WC gives Mg4ZnO5 (space group Immm) an average volume per atom of 9.6 Å3/atom.
DFT (r2SCAN) gives ReCoGe (space group P6_3/mmc) an average volume per atom of 12.8 Å3/atom.
revPBE0 gives SrB2Se4 (space group Cccm) an average volume per atom of 23.4 Å3/atom.
r²SCAN+SOC predicts that Ti2MoAu (space group P4/mmm) has an average volume per atom of 16.2 Å3/atom.